CuSr₂ (Pnnm, no. 58) by PBEsol => volume 38 Å³ per atom